Simulation summary

bare Ir(111), surface Ir atom (bonded to 2 H and 9 Ir; level with the adsorbate-free surface's top heavy atom) beside reacted trisilylamine (split into H3NSi3 (on Ir) and 6 × H (on Ir)), coverage 0.98 per nm² by RPBE ΔSCF on r2SCAN+rVV10 geometries (remark: its lab check passed, but had no case like this; other products may be lower) -> Ir 4f7/2 BE (vs. E$_{F}$, one-point calibration to experiment) 60.36 eV, binding energy offset of the iridium 4f7/2 photoemission peak from the substrate's own peak -0.45 eV